Computed values

Calculations on Mg substituting for Ag (next to 12 Ag) in PtAg3 [P-6m2] (16.7% Mg) with HISS yield a density of states within about 0.4 eV of the Fermi level of 0.284 states/eV per atom.